Within DFT-PBEsol, ReRu$_3$ (P6$_3$/mmc, #194) ((10-10)-plane biaxial strain: +2.25%, cell clamped out of plane) is found to have a mean nearest-neighbour (NN) spacing of 2.694 Å, a shortest Ru–neighbor distance in the first coordination shell of 2.691 Å and a longest center-to-vertex distance in the Ru coordination polyhedron of 2.785 Å.